DFT results

Q: What does r²SCAN+rVV10//rev-vdW-DF2 give for the reaction Ni(Me-amd)2(g) + BH3(g) → Ni(s) + BH2N(C(CH3)(NCH3))(CH3)(g) + HMe-amd(g) (HMe-amd: N,N'-dimethylacetamidine, Me-amd: N,N'-dimethylacetamidinate) (remark: this method missed its lab check, putting depositions too far uphill)?
A: The electronic reaction energy is -2.77 eV, the reaction free energy with each gas at 1 bar (200 °C) is -2.62 eV, the reaction free energy with each gas at 1 bar (300 °C) is -2.61 eV and the reaction free energy with each gas at 1 bar (400 °C) is -2.61 eV.

Q: What does HSE06 hybrid DFT give for the point defect Mo_{Ti} in anatase TiO2 (remark: less sure for a partly filled d or f shell; the host's gap is unsure)?
A: The transition level above valence band (+2/+1) is 2.81 eV and the transition level below conduction band (+2/+1) is 0.86 eV.

Task: estimate the optB88-vdW on rev-vdW-DF2 geometries result for an ordered monolayer of the sulfonic acid C8H18O3S (R-SO3H → RSO3* + H*, R = octyl, H* on a surface anion) on adsorbate-free hexagonal-phase La2O3(0001) (remark: this kind of calculation missed its lab check; at one density or more, includes a rearrangement of the surface).
Answer: packing density with the lowest energy per molecule (out of 2.99, 3.74 and 4.99) 3.74 molecules/nm²

Task: estimate the DD-PBE0 on HSE06 geometries result for Ca on Al's site next to Hf on Al's site in α-Al2O3 (R-3c) (charge +1, spin 1/2, about C1 symmetry, nucleus: Al with 6 O at 1.84 to 1.97 Å, 1.87 Å from the atom with the most spin) (remark: the isotropic part lacks core polarization).
Answer: isotropic ²⁷Al hyperfine coupling a -11.8 MHz and axial ²⁷Al hyperfine coupling b (A∥ = a + 2b) 0.75 MHz

Q: What does HSE06 on r²SCAN geometries give for an O atom (bonded to 2 In, 1 Ga and 1 Zn at 1.96 to 2.47 Å) in InGaZnO4 (amorphous, quench rate = 3 K/ps) (quenched, defect-free, sample ID 6) (remark: such values missed their lab check; a learned potential made the glass)?
A: The quadrupole coupling C_Q of ¹⁷O is 5.87 MHz.

Q: What does RPBE give for a single Zr adatom at a type-A step edge (square microfacet) of Re(0001) (remark: the same calculation in r2SCAN+rVV10 missed its lab check on metal adatoms)?
A: The adsorption energy at the step's foot, from the free atom (negative if bound) is -6.883 eV.

Q: What does HSE06 ΔSCF on r²SCAN+rVV10 geometries give for a surface Hf atom (bonded to 5 O, and to F of the adsorbate; 0.9 Å below the adsorbate-free surface's top heavy atom; Hf-O 2.01 to 2.19 Å, Hf-adsorbate F 2.12 Å) beside reacted hexafluorobutadiene (split into C4F4 (on Hf and O) and 2 × F (on Hf)) on bare monoclinic HfO2(001) (coverage 0.95 per nm²) (remark: its lab check passed, but had no case like this; the surface is metastable, as it has a lower form; other products may be lower; less sure for a transition metal in a compound)?
A: The core-level Hf 4f7/2 binding-energy shift (relative to the substrate's own line) is -0.32 eV.

Q: What does BEEF-vdW on rescaled rev-vdW-DF2 geometries give for Nb in place of one Al atom 4.3 Å below the Al/Rh-terminated RhAl(110) surface (remark: the same calculation in rev-vdW-DF2 missed its lab check on pure metals)?
A: The substitution energy (Nb taken from solid Nb, Al returned to solid Al) is 1.85 eV.

Q: What does HSE06 hybrid DFT give for the point defect O_{i} in ordered AlSb0.125As0.875 (F-43m, No. 216) (chemically ordered alloy) (remark: a lower state may be missing; may be too deep; a charge may not be stable; a less sure level; this method missed its lab check)?
A: The transition level above valence band (+1/0) is 0.18 eV and the transition level below conduction band (+1/0) is 1.48 eV.

Q: What does r²SCAN on r²SCAN+rVV10 geometries give for 2H-WSe2 (space group P63/mmc) with Zr replacing 4.17% of the W atoms (6.7×10²⁰ cm⁻³) (bulk layered material, ordered neutral dopants, lattice constants fixed at pristine r2SCAN+rVV10 values, SOC neglected) (remark: not checked against measurements; the sampled k-points may miss some valleys)?
A: The Fermi level below the valence band edge (undoped host with as many holes in jellium) is 0.391 eV.

Task: estimate the r²SCAN-D4//ωB97X-D3(BJ) result for the gas-phase addition WOF4 + SiCl(CH3)3 → W(Si(CH3)3(O))ClF4 (remark: not checked against measurements).
Answer: reaction enthalpy at 298 K -58.0 kJ/mol

Q: What does GGA-PBEsol give for the band of the N-H stretch of hydrogen-bonded NH2 bonded to Hf and Si (one mode per cell) at the reacting site before the step N-HfCl(NH2)2* + NH3 → N-Hf(NH2)3* + HCl (earlier: HfCl4 binds at N-H and loses Cl as HCl, then NH3 replaces the grafted group's Cl with NH2, releasing HCl (twice)) on β-Si3N4(0001) with surface densities of 6.0 nm⁻² for NH2 and 6.0 nm⁻² for NH (1.5 nm² surface cell) (remark: not checked against measurements; rough, from few k-points)?
A: The infrared intensity (per cell, summed over both in-plane directions) is 540 km/mol.